DFT results

With r2SCAN meta-GGA, we obtain for a substitutional N impurity at the S site in MnS (manganese sulfide) (Cmc21, #36) (1 in 16) a total spin magnetic moment of the cell of 1 μB and a largest local spin magnetic moment μ_spin of 3.943 μB.

With DFT-LDA, we obtain for a neutral native Pb interstitial in K2PbCr2O8 (R-3m, #166) (26-atom cell) a total spin magnetic moment of the cell of 2 μB and a largest local spin magnetic moment μ_spin of 0.836 μB.

Calculations on a neutral Zn-site vacancy in Sr2MnZnO2S2 (Cm, #8) (32-atom cell) with r2SCAN meta-GGA yield a total spin magnetic moment of the cell of 0.000 μB and a largest local spin magnetic moment μ_spin of 3.853 μB.

Calculations on a substitutional H impurity at the O site (4-fold site) in ferroelectric orthorhombic hafnium oxide (12.5% H) with AM05 yield a total spin magnetic moment of the cell of 0.987 μB and a largest local spin magnetic moment μ_spin of 0.191 μB.

Calculations on a substitutional Bi impurity at the Se site in Ag3NO3Se (R3c, #161) (1 in 4) with DFT (PBEsol) (remark: doubtful: the moment doesn't fit the electron count, so bands are partly filled on this k-mesh) yield a total spin magnetic moment of the cell of 0.525 μB and a largest local spin magnetic moment μ_spin of 0.060 μB.

With DFT-LDA, we obtain for a neutral O-site vacancy in MnS2O6F2 (manganese(II) fluorosulfate) (P-3, #147) (33-atom cell) a total spin magnetic moment of the cell of 15 μB and a largest local spin magnetic moment μ_spin of 4.799 μB.

With DFT (PBEsol), we obtain for V substituting for Si (site 2 of 2) in coesite (SiO2) (C2/c) (1 in 8) a total spin magnetic moment of the cell of 1 μB and a largest local spin magnetic moment μ_spin of 0.752 μB.

Calculations on a neutral K-site vacancy in K2NaI3 (Immm, #71) (30-atom cell) with WC (remark: doubtful: the moment doesn't fit the electron count, so bands are partly filled on this k-mesh) yield a total spin magnetic moment of the cell of 0.709 μB and a largest local spin magnetic moment μ_spin of 0.143 μB.

With TASK, we obtain for a neutral Ga-site vacancy (next to 3 As and 1 P) in Ga3AlPAs3 (P3m1, #156) (32-atom cell) (remark: doubtful: the moment doesn't fit the electron count, so bands are partly filled on this k-mesh) a total spin magnetic moment of the cell of 1.111 μB and a largest local spin magnetic moment μ_spin of 0.287 μB.

With WC, we obtain for a substitutional Sc impurity at the Zn site in ZnTe (zinc telluride) (1 in 16) a total spin magnetic moment of the cell of 0.926 μB and a largest local spin magnetic moment μ_spin of 0.479 μB.

With DFT (PBEsol), we obtain for a substitutional N impurity at the O site in Ba2CdPoO6 (Fm-3m, #225) (1 in 24) a total spin magnetic moment of the cell of 1.074 μB and a largest local spin magnetic moment μ_spin of 0.712 μB.

Calculations on a substitutional Na impurity at the Mg site in bridgmanite (magnesium metasilicate) (1 in 8) with DFT-LDA (remark: doubtful: the moment doesn't fit the electron count, so bands are partly filled on this k-mesh) yield a total spin magnetic moment of the cell of 0.666 μB and a largest local spin magnetic moment μ_spin of 0.054 μB.